rev-vdW-DF2 predicts that surface-bound Si(CH3)(OC(CH3)(CHC(CH3)(O))) on Mo(110) has a minimum adsorbate–surface Si–Mo distance of 2.46 Å, a minimum adsorbate–surface O–Mo distance of 2.11 Å, a minimum adsorbate–surface C–Mo distance of 2.22 Å, a d_C–Si of the adsorbed species of 1.88 Å, a d_Si–O of the adsorbed species of 1.90 Å and a longest O-C bond length in the adsorbate of 1.47 Å.

rev-vdW-DF2 predicts that SiH2Br2 adspecies on the Si termination of Mo3Si(110) (remark: some starts fell apart, so it may be short-lived) has a minimum adsorbate–surface Si–Mo distance of 2.58 Å, a shortest adsorbate-surface Si-Si bond length of 2.71 Å, a minimum adsorbate–surface H–Mo distance of 1.83 Å, a d_Br–Si of the adsorbed species of 2.29 Å and a d_Si–H of the adsorbed species of 1.70 Å.

rev-vdW-DF2 predicts that SiH2F adsorbed on Si-terminated Mo5Si3(110) has a minimum adsorbate–surface Si–Mo distance of 2.45 Å, a minimum adsorbate–surface H–Mo distance of 1.82 Å, a d_F–Si of the adsorbed species of 1.63 Å and a longest Si-H bond length in the adsorbate of 1.64 Å.

rev-vdW-DF2 gives the Si-terminated MoSi2(10-11) slab (hexagonal bulk structure) with SiH2Br adsorbed (remark: some starts fell apart, so it may be short-lived) a minimum adsorbate–surface Si–Mo distance of 2.54 Å, a shortest adsorbate-surface Si-Si bond length of 2.83 Å, a longest Si-H bond length in the adsorbate of 1.53 Å and a d_Si–Br of the adsorbed species of 2.40 Å.